Simulation summary

* corundum (Al2O3), mercury incorporated on the aluminum sublattice, charge +2, spin 1/2, about C1 symmetry, nucleus: Hg with 6 O at 2.00 to 2.18 Å, part of the defect, 2.18 Å from the atom with the most spin: DD-PBE0 on HSE06 geometries (remark: the isotropic part lacks core polarization) isotropic hyperfine constant a_iso of mercury-199 -1433 MHz, anisotropic ¹⁹⁹Hg hyperfine constant b (A∥ = a + 2b) 97.0 MHz